r2SCAN run on monoclinic La8CoSn2 (space group C2/m) finished: ΔHf = -0.39 eV/atom
r²SCAN+rVV10 run on monoclinic Rb2Bi2USe6 (space group C2/m) finished: ΔHf = -1.09 eV/atom